Computed values

ZrCoRhGa (space group F-43m, cubic) was studied in DFT-r2SCAN, where its ⟨q$_{Bader}$⟩(Zr) equals 1.59 e, its ⟨q$_{Bader}$⟩(Co) equals -0.39 e, its ⟨q$_{Bader}$⟩(Rh) equals -1.27 e and its ⟨q$_{Bader}$⟩(Ga) equals 0.07 e.

MnPtHfO6 (space group P42nm) was studied in r2SCAN+U, where its ⟨q$_{Bader}$⟩(Mn) equals 2.05 e, its ⟨q$_{Bader}$⟩(Pt) equals 1.71 e, its ⟨q$_{Bader}$⟩(Hf) equals 2.74 e and its ⟨q$_{Bader}$⟩(O) equals -1.08 e.